First-principles data

orthorhombic MoWTiTa in Pmmn, #59, uniaxial strain ε = +3% along [100] by EAM (force field) -> volume 17 Å^3/atom